Calculated properties

| compound | space group | system | functional | remark | result |
|---|---|---|---|---|---|
| SnSiTe | P4/nmm | +0.8% biaxial strain in the (001) plane | rVV10 | - | mean density of states in a window of roughly ±0.2 eV centred on EF 0.483 states/eV per atom; average in-plane stress (tensile positive) 0.702 GPa |
| Li₂GaVO₄ | No. 12 | - | PET-OMat-S (machine-learned potential) | - | Hill shear modulus 64.56 GPa; E_VRH 164.6 GPa; Poisson's ratio (Voigt–Reuss–Hill average) 0.275; polycrystalline longitudinal sound velocity 6.873 km s⁻¹; isotropic aggregate VS 3.830 km s⁻¹; Debye temperature from elastic wave velocities 602.4 K |
| ordered Zn₀.₅Hg₀.₅Se₀.₅Te₀.₅ | No. 160 | - | PET-OMat-S (machine-learned potential) | - | enthalpy of formation -0.32 eV atom⁻¹ |
| Eu₂SrP₂O₈ | No. 166 | - | HSE06 | - | net spin moment 1.08 μ_B/atom |
| Ge₂BiGaS₅ | No. 156 | - | HSE03 | - | theoretical minimum direct band gap 0.813 eV |
| ordered Mg₀.₅Cd₀.₂₅Zn₀.₂₅O | No. 8 | - | MACE-MPA-0 (machine-learned potential) | - | bulk modulus 100 GPa |
| MnZnO₂ | No. 156 | [11̄00] axis strained by +1.6%, remaining dimensions unchanged | PBEsol | not the ground state | mean nearest-neighbor separation 2.015 Å; minimum first-shell coordination distance d_min of O 1.994 Å; longest O bond length in the first coordination shell 2.058 Å |
| InBPSb | No. 160 | cell parameters taken from InBPAs | PBEsol | - | Hill shear modulus 41.99 GPa; E_VRH 113.2 GPa; c11 191.0 GPa; c12 82.25 GPa; c13 80.28 GPa; c33 258.6 GPa |